{"formula": "amorphous Ga₂O₃", "case": "Ga atom (bonded to 4 O; to 5 O without the defect; 3.28 Å from the defect) at an O vacancy holding two H (charge +2; as one H on metal and a hydroxyl; the missing O was bonded to 3 Ga; nearest metals Ga at 1.8 Å, Ga at 1.8 Å, Ga at 2.3 Å, Ga at 2.9 Å and Ga at 3.3 Å)", "xc": "LAK on r²SCAN geometries", "remark": "such values missed their lab check; a learned potential made the glass", "gallium-71 quadrupolar coupling C_Q [MHz]": -21.3}
{"formula": "amorphous In-Ga-O with In:Ga = 1:5", "case": "Ga atom (bonded to 5 O; 3.37 Å from the defect) at an O vacancy (charge 0; the missing O was bonded to 3 Ga; nearest metals Ga at 1.5 Å, Ga at 1.5 Å, Ga at 3.4 Å, Ga at 3.7 Å and Ga at 3.7 Å)", "xc": "LAK on r²SCAN geometries", "remark": "such values missed their lab check; a learned potential made the glass; includes a lasting rearrangement of the glass", "gallium-71 quadrupolar coupling C_Q [MHz]": 16.6}
{"formula": "amorphous Ga-Zn-O with Ga:Zn = 2:1", "case": "Ga atom (bonded to 4 O; 2.65 Å from the defect) at an O vacancy with one H 2.2 Å away (charge -1; as H on metal; the missing O was bonded to 2 Ga and 1 Zn; the metals nearest to the vacant site are Ga at 1.2 Å, Zn at 1.9 Å, Ga at 2.4 Å, Ga at 2.7 Å and Zn at 3.1 Å)", "xc": "DFT-r2SCAN", "remark": "such values missed their lab check; a learned potential made the glass; metals trap two of the electrons", "gallium-71 quadrupolar coupling C_Q [MHz]": 19.0, "quadrupole asymmetry parameter η": 0.46}
{"formula": "amorphous mixed oxide of indium, gallium and zinc in the atomic proportions 2:3:1", "case": "Ga atom (bonded to 6 O at 1.92 to 2.09 Å), quenched structure 4, no defects", "xc": "HSE06 on r²SCAN geometries", "remark": "such values missed their lab check; a learned potential made the glass", "gallium-71 quadrupolar coupling C_Q [MHz]": -11.7}